{"compound": "amorphous Al₂O₃ with 7.2 OH per 100 Å² of surface", "system": "reaction [C2H5O]* + Ru(EtCp)2 → EtCp* + [C2H5O]Ru(EtCp) (Ru(EtCp)2 = bis(ethylcyclopentadienyl)ruthenium) at a full inhibitor layer of ethanol (bound by EtOH + OH* → C2H5O* + H2O; 5.4 per nm²), less one molecule per cell,, 1.11 nm² periodic slab model", "method": "ωB97M-V//r2SCAN+rVV10", "remark": "not checked against measurements; a higher saddle may lie on the way; from a constrained structure, not a true saddle; one patch of a glass that a learned potential made; the products lie above the transition state; the slab has a lower form", "ETS − E(separated reactants) [eV]": 3.40}
{"compound": "clean TiN(100) surface", "system": "reaction MoCl5 → MoCl4* + Cl* at a full inhibitor layer of 1,2,4-triazole (bound by triazole → C2H2N3* + ½ H2; 5.6 per nm²), less one molecule per cell,, 1.78 nm² periodic slab model", "method": "rev-vdW-DF2//r2SCAN+rVV10", "remark": "not checked against measurements; from a constrained structure, not a true saddle", "ETS − E(separated reactants) [eV]": -2.33, "TS energy on the inhibited surface relative to that on the uninhibited surface, each at its best site [eV]": 2.49}
{"compound": "bare ruthenium(0001)", "system": "reaction HfCp(NMe2)3 → Hf(C5H5)(NMe2)2* + NMe2* (HfCp(NMe2)3 = (cyclopentadienyl)tris(dimethylamido)hafnium) at a full inhibitor layer of HCOOH (bound by HCOOH → CHO2* + ½ H2; 7.6 per nm²), less one molecule per cell,, 1.57 nm² periodic slab model", "method": "rev-vdW-DF2//r2SCAN+rVV10", "remark": "not checked against measurements; an unconfirmed saddle; the inhibitors move aside, over an unknown barrier", "ETS − E(separated reactants) [eV]": 1.28, "activation barrier relative to the adsorbed state [eV]": 2.16, "TS energy on the inhibited surface relative to that on the uninhibited surface, each at its best site [eV]": 3.05}
{"compound": "bare Mo(110)", "system": "reaction Mo(NtBu)2(NMe2)2 → Mo(NtBu)(NMe2)2* + NtBu* (Mo(NtBu)2(NMe2)2 = bis(tert-butylimido)bis(dimethylamido)molybdenum) at a full inhibitor layer of acetylacetone (enol) (bound by Hacac → C5H7O2* + ½ H2; 3.3 per nm²), less one molecule per cell,, 1.54 nm² cell", "method": "rev-vdW-DF2//r2SCAN+rVV10", "remark": "not checked against measurements; from a constrained structure, not a true saddle; its electronic state is in doubt", "ETS − E(separated reactants) [eV]": 4.08, "activation barrier relative to the adsorbed state [eV]": 4.86, "TS energy on the inhibited surface relative to that on the uninhibited surface, each at its best site [eV]": 8.28}
{"compound": "amorphous SiO2 with 4.1 OH per nm²", "system": "reaction [C4H10O2Si]H* + Ru(EtCp)2 → [C4H10O2Si]Ru(EtCp)* + EtCpH (Ru(EtCp)2 = bis(ethylcyclopentadienyl)ruthenium) at a full inhibitor layer of butyltrihydroxysilane (bound by Si(nBu)(OH)3 + H* → SiC4H11O2* + H2O; 2.8 per nm²), less one molecule per cell,, 1.45 nm² cell", "method": "HSE06-D3(BJ)//r2SCAN+rVV10", "remark": "not checked against measurements; an unconfirmed saddle; one patch of a glass that a learned potential made; the slab has a lower form", "ETS − E(separated reactants) [eV]": 1.23, "activation barrier relative to the adsorbed state [eV]": 2.34}
{"compound": "amorphous HfO₂ with 6.7 OH per 100 Å² of surface", "system": "reaction O-H* + Ru(tmm)(CO)3 → O-Ru(CO)3(tmm·H)* (Ru(tmm)(CO)3 = tricarbonyl(trimethylenemethane)ruthenium) at a full inhibitor layer of aniline (bound by aniline + OH* → C6H6N* + H2O; 4.2 per nm²), less one molecule per cell,, 1.19 nm² periodic slab model", "method": "HSE06-D3(BJ)//r2SCAN+rVV10", "remark": "not checked against measurements; one patch of a glass that a learned potential made", "ETS − E(separated reactants) [eV]": 2.61, "activation barrier relative to the adsorbed state [eV]": 3.15, "TS energy on the inhibited surface relative to that on the uninhibited surface, each at its best site [eV]": 2.22, "ΔEr for forming the adsorbed products from the non-interacting reactants [eV]": 1.30}
{"compound": "hydroxylated monoclinic ZrO2(-111), with 4.5 bridging OH per nm²", "system": "reaction [C5H7O2]* + Ru(tmm)(CO)3 → [C5H7O2]Ru(tmm)(CO)2* + CO (Ru(tmm)(CO)3 = tricarbonyl(trimethylenemethane)ruthenium) at a full inhibitor layer of acetylacetone (enol) (bound by Hacac + OH* → C5H7O2* + H2O; 3.0 per nm²), 1.33 nm² cell", "method": "r2SCAN+rVV10", "remark": "not checked against measurements; from a constrained structure, not a true saddle", "ETS − E(separated reactants) [eV]": 4.55, "activation barrier relative to the adsorbed state [eV]": 5.02}
{"compound": "borophosphosilicate glass (BPSG) with 3 B and 2 P atoms per 14 Si atoms (Si₂₈B₆P₄O₇₅ cell)", "system": "reaction P=O + HF → P(F)-OH of one molecule with one P=O bond, at one 1.46 Å bond picked for a low transition state and for a low product, with the attacked P bonded to 4 O, and the double bond's O to 1 P", "method": "PBE0-D3(BJ) on r2SCAN+rVV10 geometries", "remark": "barely checked against measurements; the glass is a bond-switching model; other bonds change too; probably about 0.2 eV too low, to judge by coupled cluster on molecules; the highest of 2 saddles", "energy of the activated complex relative to the free gas and the bare glass [eV]": 0.19, "activation barrier ΔE‡ referenced to the molecule's most stable precursor state at the bond [eV]": 0.58}
{"compound": "amorphous silicon oxycarbide with 9% C and no H (modelled as Si42C10O64)", "system": "reaction Si-O + HCl → Si-Cl + H-O of one molecule with one Si-O bond, at one 1.7 Å bond picked for a low transition state, with the attacked Si bonded to 3 O and 1 C, and the leaving O to 2 Si at an angle of 125° to the bond", "method": "r2SCAN+rVV10", "remark": "barely checked against measurements; the glass is a bond-switching model; probably about 0.2 eV too low, to judge by coupled cluster on molecules", "energy of the activated complex relative to the free gas and the bare glass [eV]": 0.30, "activation barrier ΔE‡ referenced to the molecule's most stable precursor state at the bond [eV]": 0.79}
{"compound": "bare copper(111)", "system": "reaction Ru(dmbd)(CO)3 → Ru(CO)3* + dmbd* (Ru(dmbd)(CO)3 = tricarbonyl(2,3-dimethylbutadiene)ruthenium) at a full inhibitor layer of ethanol (bound by EtOH → C2H5O* + ½ H2; 4.7 per nm²), less one molecule per cell,, 1.48 nm² periodic slab model", "method": "rev-vdW-DF2//r2SCAN+rVV10", "remark": "not checked against measurements; from a constrained structure, not a true saddle; the inhibitors move aside, over an unknown barrier", "ETS − E(separated reactants) [eV]": 0.18, "activation barrier relative to the adsorbed state [eV]": 0.73}
{"compound": "bare tungsten(110)", "system": "reaction Hf(OtBu)4 → C16H35HfO4* + H* (by C-H scission; Hf(OtBu)4 = tetrakis(tert-butoxo)hafnium) at a full inhibitor layer of acetic acid (bound by AcOH → C2H3O2* + ½ H2; 7.4 per nm²), 1.48 nm² periodic slab model", "method": "rev-vdW-DF2//r2SCAN+rVV10", "remark": "not checked against measurements; from a constrained structure, not a true saddle; the inhibitors move aside, over an unknown barrier", "ETS − E(separated reactants) [eV]": 5.03, "activation barrier relative to the adsorbed state [eV]": 5.65, "TS energy on the inhibited surface relative to that on the uninhibited surface, each at its best site [eV]": 7.26}
{"compound": "methylated silica glass (SiCOH) with equal numbers of methyl groups and Si atoms (simulation cell Si₂₂C₂₂O₃₃H₆₆)", "system": "reaction Si-O + H2 → Si-H + H-O of one molecule with one Si-O bond, at a typical Si–O–Si linkage of 133°, breaking bond 1.63 Å, target Si bonded to 3 O and 1 C, leaving O to 2 Si", "method": "r2SCAN+rVV10", "remark": "barely checked against measurements; the glass is a bond-switching model; probably about 0.2 eV too low, to judge by coupled cluster on molecules", "energy of the activated complex relative to the free gas and the bare glass [eV]": 2.65, "activation barrier ΔE‡ referenced to the molecule's most stable precursor state at the bond [eV]": 2.51}
{"compound": "amorphous Si3N4 with 4.3 NH2 and 4.3 NH per nm²", "system": "reaction N-H* + MoF6 → N-MoF5* + HF at a full inhibitor layer of acetic acid (bound by AcOH + NH2* → C2H3O2* + NH3; 4.3 per nm²), 1.16 nm² cell", "method": "r2SCAN+rVV10", "remark": "not checked against measurements; its edge-sharing tetrahedra may be unusually reactive; one patch of a glass that a learned potential made; the slab has a lower form", "ETS − E(separated reactants) [eV]": 0.43, "activation barrier relative to the adsorbed state [eV]": 1.02, "TS energy on the inhibited surface relative to that on the uninhibited surface, each at its best site [eV]": 1.07, "ΔEr for forming the adsorbed products from the non-interacting reactants [eV]": -0.81, "overall reaction energy, separated reactants to separated products [eV]": -0.24}
{"compound": "Si₄O₅N₂ glass", "system": "reaction Si-N + NH3 → Si-NH2 + H-N of one molecule with one Si-N bond, one representative 1.71 Å bond, attacked Si coordinated by 1 O and 3 N, leaving N by 3 Si at 113° and 119° to that bond", "method": "r2SCAN on r2SCAN+rVV10 geometries", "remark": "barely checked against measurements; a learned potential made the glass; probably about 0.2 eV too low, to judge by coupled cluster on molecules; the attacked bond doesn't fully break", "energy of the activated complex relative to the free gas and the bare glass [eV]": 2.28}
{"compound": "bare silicon (001) wafer surface, 2×1 reconstructed", "system": "reaction PH3(g) → PH2* + H* (dissociative adsorption; PH2 goes to the Si atom and H to the C atom) at the two atoms of one dimer (bare Si and bare C), 2.36 nm² simulation cell", "method": "RPBE//r2SCAN+rVV10", "remark": "r2SCAN+rVV10 missed its lab check on barriers", "saddle-point energy relative to the separated reactants [eV]": 0.25, "reverse activation energy [eV]": 2.16}
{"compound": "amorphous Ta₂O₅ with 4.7 OH per 100 Å² of surface", "system": "reaction MoCl5 → MoCl4* + Cl* at a full inhibitor layer of aniline (bound by aniline + OH* → C6H6N* + H2O; 3.9 per nm²), less one molecule per cell,, 1.27 nm² periodic slab model", "method": "HSE06-D3(BJ)//r2SCAN+rVV10", "remark": "not checked against measurements; an unconfirmed saddle; one patch of a glass that a learned potential made; the slab has a lower form", "ETS − E(separated reactants) [eV]": -0.70}